DFT-r2SCAN predicts that near-interface Ti_Zn plus H in an a-Al2O3/a-InGaZn4O7 stack (d_int = 2.3 Å (in a-InGaZn4O7, from interface #1)) (remark: one site in one model; one charge is only metastable; the glass itself may hold the carrier; includes a wider rearrangement of the stack; a lower state of another sort isn't counted; the same calculation in HSE06 missed its lab check) has a thermodynamic charge-state transition energy (+3/+1) measured from the valence band top of amorphous InGaZn4O7 of 1.65 eV.
LDA on r2SCAN+rVV10 geometries predicts that an (100)-oriented 180° domain boundary in polar orthorhombic ZrO2, space group Pca2_1 (with the tetragonal pattern reversed and the polar layers in register, strained across the polar axis by 0% along a and +3% along b) (remark: not checked against measurements) has a wall energy of 272.8 mJ/m² and an Eb for moving the whole wall by one step via oxygen crossing the cation plane of 16.6 mJ/m².